Simulation summary

At the a constant relaxation time in r²SCAN with spin-orbit coupling level, triclinic Bi3Mo2SbO12 (P1, triclinic) (temperature: 900, doping: 19) shows a Seebeck coefficient at 900 K and an electron concentration of 10¹⁹ cm⁻³ in the constant relaxation time approximation of -522 μV K⁻¹ and a thermoelectric power from the band structure alone for 10¹⁹ holes/cm³ at 900 K of 550 μV K⁻¹.